CH3C(O)2CHC(CH3)O* dissociation into CH3C(CH)O* and CH3C(O)O* on Co(0001) / RPBE//rev-vdW-DF2 (remark: not checked against measurements) / reaction energy at infinite separation of the adsorbed species -1.14 eV
O interstitial in amorphous In-Zn-O (In:Zn = 1:5), at a site where it rests at charge 0 as a peroxide ion, with O bonded to In at 2.13 Å, In at 2.44 Å, and O bonded to Zn at 1.97 Å, Zn at 2.07 Å, In at 2.22 Å / HSE06 (relaxed in HSE06) (remark: a learned potential made the glass; not checked against measurements, and a related check on crystals missed; the RPA puts such levels lower in energy; one site in one model) / (0/2-) transition level below the conduction band 0.99 eV